amorphous InGaZnO$_{4}$ (a-InGaZnO$_{4}$), O atom (neighbours Zn at 1.89 Å (which has 4 O), Zn at 2.03 Å (4 O), Zn at 2.04 Å (3 O), In at 2.45 Å (6 O); 2.59 Å from the defect) at an O vacancy (charge 0; the missing O was bonded to 1 In and 3 Zn; nearest metals Zn at 1.6 Å, Zn at 1.8 Å, In at 1.9 Å, Zn at 2.5 Å and Ga at 3.3 Å), convolved with a 1 eV broadening function, energies calibrated on the observed peak of ZnO | LAK with a full core hole on r2SCAN geometries (remark: not checked against measurements; a learned potential made the glass) | O K-edge absorption cross section at the 1st of 2 peaks 1.00 Mb | O K-edge absorption cross section at the 2nd of 2 peaks 0.72 Mb